DD-RSH-CAM predicts that substitutional As on the Pb site (AsPb) in galena (lead sulfide) (Fm-3m) has a nearest-neighbour As–S distance, charge state +1 of 2.29 Å and a displacement of As from the lattice site in charge state +1 of 0.47 Å.